Calculated properties

Within r2SCAN+rVV10 and r2SCAN, yttrium scandium indium selenide (YSc2In3Se6) in #12 is found to have a Fröhlich α (holes) of 0.952, a polaron binding energy for holes of 19 meV, a hole polaron effective mass of 0.25 m_e and an effective longitudinal optical phonon frequency of 20 meV.
Within r2SCAN+rVV10, W3Se4S2 in P-6m2 is found to have a mean atomic volume of 20 Å³/atom.
Positive charge carriers (holes) in AlAgGeSe4 in #82 was studied in r2SCAN + SOC, where its S at carrier concentration 1e+18 cm⁻³ and T = 900 K equals 805 μV K⁻¹, its S at carrier concentration 1e+19 cm⁻³ and T = 900 K equals 607 μV K⁻¹, its S at carrier concentration 1e+20 cm⁻³ and T = 900 K equals 409 μV K⁻¹ and its S at carrier concentration 1e+21 cm⁻³ and T = 900 K equals 210 μV K⁻¹.
Positive charge carriers (holes) in barium copper phosphide (Ba2Cu3P4) in #72 was studied in HSE06 + SOC, where its S at carrier concentration 1e+18 cm⁻³ and T = 900 K equals -3 μV K⁻¹, its S at carrier concentration 1e+19 cm⁻³ and T = 900 K equals -3 μV K⁻¹, its S at carrier concentration 1e+20 cm⁻³ and T = 900 K equals -4 μV K⁻¹ and its S at carrier concentration 1e+21 cm⁻³ and T = 900 K equals -13 μV K⁻¹.
ordered Hf0.5Zr0.5C in #123 was studied in DFT (r2SCAN), where its temperature coefficient of resistance (TCR) at 300 K equals 0.51 % per K, its ρ(77 K) equals 1.0 micro-ohm cm, its 300 K resistivity of a 8 nm line along the most conductive of the three axes equals 40 micro-ohm cm, its current-weighted average electron MFP ⟨ℓ⟩ at 300 K equals 22 nm, its Drude scattering time τ at 300 K equals 27 fs and its carrier thermal conductivity at 300 K according to the Wiedemann–Franz law equals 44 W/(m K).
Within hybrid DFT (HSE06), Ag2MgNiF6 in Fm-3m is found to have a clamped-ion dielectric permittivity ε(∞) of 2.57, a refractive index of 1.60, a linear birefringence of 0.000, a sub-bandgap reflectance of 0.054 and an electronic polarisability of 9.97 Å³ per formula unit.
Holes in SiO2 in Cmc21 was studied in HSE06 + SOC (remark: The holes are so heavy that they may hop rather than move in bands, which the calculation assumes), where its maximum S²σ/τ at 300 K equals 5.1 ×10¹⁰ W/(m K² s), its maximum S²σ/τ at 600 K equals 6.6 ×10¹⁰ W/(m K² s) and its maximum S²σ/τ at 900 K equals 7.3 ×10¹⁰ W/(m K² s).
Within r2SCAN+U, copper nickel oxide (CuNiO2) in #12 (at 300 K) is found to have a Λ_median of heat-carrying phonons of 78 nm, a median group velocity of heat-carrying phonons of 3.5 km s⁻¹ and a median heat-carrier lifetime of 20 ps.
Within HSE06 + SOC, n-type conduction in C9H7NaO7 in #2 (remark: The electrons are so heavy that they may hop rather than move in bands, which the calculation assumes) is found to have a S at carrier concentration 1e+18 cm⁻³ and T = 300 K of -725 μV K⁻¹, a S at carrier concentration 1e+19 cm⁻³ and T = 300 K of -527 μV K⁻¹, a S at carrier concentration 1e+20 cm⁻³ and T = 300 K of -328 μV K⁻¹ and a S at carrier concentration 1e+21 cm⁻³ and T = 300 K of -124 μV K⁻¹.
titanium(II) sulfide in #187 was studied in DFT (r2SCAN), where its mean CLTE (1000 K) equals 10.1 ppm/°C and its mean CLTE (1300 K) equals 10.2 ppm/°C.
Within DFT (r2SCAN), potassium lanthanum oxide (KLaO2) in #166 is found to have a dNN(La–O) of 2.46 Å and a dNN(K–O) of 2.87 Å.
Positive charge carriers (holes) in barium terbium niobium oxide (Ba2TbNbO6) in #87 was studied in r2SCAN + SOC, where its S at carrier concentration 1e+18 cm⁻³ and T = 300 K equals 784 μV K⁻¹, its S at carrier concentration 1e+19 cm⁻³ and T = 300 K equals 585 μV K⁻¹, its S at carrier concentration 1e+20 cm⁻³ and T = 300 K equals 387 μV K⁻¹ and its S at carrier concentration 1e+21 cm⁻³ and T = 300 K equals 190 μV K⁻¹.
Within r2SCAN+rVV10, RbSb2F7 in #14 is found to have a mean on-site force constant Φii of Rb of 44 N/m, a mean on-site force constant Φii of Sb of 321 N/m and a mean on-site force constant Φii of F of 105 N/m.
N-type conduction in zircon lutetium orthovanadate was studied in HSE06 + SOC, where its S at carrier concentration 1e+18 cm⁻³ and T = 600 K equals -602 μV K⁻¹, its S at carrier concentration 1e+19 cm⁻³ and T = 600 K equals -404 μV K⁻¹, its S at carrier concentration 1e+20 cm⁻³ and T = 600 K equals -214 μV K⁻¹ and its S at carrier concentration 1e+21 cm⁻³ and T = 600 K equals -70 μV K⁻¹.
platinum silver phosphide (Pt5AgP) in #123 was studied in DFT (r2SCAN), where its percent change in lattice parameter a per 1% change in volume equals 0.30 and its relative change in cell parameter c (%) for a relative volume change of 1% equals 0.39.
ZnS in P3m1 was studied in DFT (r2SCAN), where its maximum squared thickness-shear coupling factor equals 0.4 %, its largest effective e31 of a substrate-clamped film equals 0.15 C/m2 and its maximum energy harvesting figure of merit equals 0.3 GPa.
Within DFT (r2SCAN), potassium thorium fluoride (K5ThF9) in #36 is found to have a powder SHG coefficient of 0.06 pm/V, a largest nonlinear optical coefficient d with fundamental and second harmonic polarised in the same direction of 0.11 pm/V and a Miller's delta of 0.050 pm/V.
manganese silicon telluride in #163 (at 300 K) was studied in r2SCAN+rVV10, where its size of cubic forces relative to harmonic forces in per cent for classical thermal motion equals 19, its percentage share of four-phonon interactions in the scattering of heat-conducting phonons equals 8 and its percentage of lattice thermal conductivity from wave-like tunnelling equals 14.
Within r2SCAN+U+rVV10, magnesium nickel fluoride (MgNi3F8) in #166 (at 600 K) is found to have a size of cubic forces relative to harmonic forces in per cent for classical thermal motion of 29, a percentage share of four-phonon interactions in the scattering of heat-conducting phonons of 15 and a percentage of lattice thermal conductivity from wave-like tunnelling of 11.
La2Mg4RuAg intermetallic in #38 was studied in DFT (r2SCAN), where its superconducting Tc (mu* = 0.10) equals 1.1 K and its superconducting Tc (mu* = 0.16) equals 0.30 K.
MnNd4OSe6 in #186 (at 300 K) was studied in DFT (r2SCAN), where its phonon thermal conductivity along the a axis equals 0.47 W/(m K), its b-direction phonon thermal conductivity kph equals 0.47 W/(m K) and its c-axis lattice thermal conductivity equals 0.65 W/(m K).
Within DFT (r2SCAN), Sn5O25P6 in #148 is found to have a highest polar LO phonon frequency of 1245 cm-1.
Within HSE06 + SOC, electrons in BaAgScSe2S in Cmcm is found to have a S at carrier concentration 1e+18 cm⁻³ and T = 600 K of -557 μV K⁻¹, a S at carrier concentration 1e+19 cm⁻³ and T = 600 K of -361 μV K⁻¹, a S at carrier concentration 1e+20 cm⁻³ and T = 600 K of -179 μV K⁻¹ and a S at carrier concentration 1e+21 cm⁻³ and T = 600 K of -63 μV K⁻¹.
ε-silver vanadium oxide in #12 was studied in DFT (r2SCAN), where its static dielectric constant equals 34.